First-principles data

| Formula | Symmetry | System | Method | Remark | E<sub>b</sub> (Sr<sub>Hf</sub><sup>•</sup> + Ti<sub>Hf</sub><sup>×</sup> → (Sr<sub>Hf</sub>–Ti<sub>Hf</sub>)<sup>•</sup>, positive if bound) [eV] |
|---|---|---|---|---|---|
| monoclinic hafnium oxide | P2<sub>1</sub>/c, No. 14 | Sr-Ti pair (SrHf–TiHf) | HSE06 | the host may rearrange around Sr_Hf–Ti_Hf(+1); a lower state of Sr_Hf–Ti_Hf(+1) may be missing; the host may rearrange around Sr_Hf(+1) | 0.74 |